DFT results

We ran PET-OMAD-S (machine-learned potential) on Ca3MgSe4 (P-43m) and found that its excess enthalpy over a mechanical mixture of F-43m MgSe and F-43m CaSe is 16.69 meV per atom.